DFT results

Crystal; Symmetry; Case; Theory; Result
HfZrSe3Te; -; sheet, biaxially strained in plane by +0.5%; PET-OMAD-S (machine-learned potential); "energy relative to the unstrained cell 0.383 meV/atom; mean in-plane stress, positive in tension 0.301 N/m"
K2NaAlF6; Fm-3m; +1% biaxial strain in the (111) plane; DFT-PBEsol; mean electron effective mass 0.53 m_e
trigonal Al3P2As; No. 156; (0001) in-plane biaxial strain of -1.6%; PBE+D3(BJ); calculated band gap 1.21 eV
monoclinic mercury zinc sulfide HgZnS2; No. 8; (010) in-plane biaxial strain of +0.75%; DFT-PBEsol; calculated smallest direct gap 0.399 eV